Simulation summary

| formula | symmetry | system | theory | work function Φ [eV] |
|---|---|---|---|---|
| TiSnS2Se2 | #12 | atomically thin sheet, 1 layer | LDA | 5.99 |
| NbN | - | (11-20) film, about 9 Å thick, with Ta for the outermost Nb | PBE | 4.48 |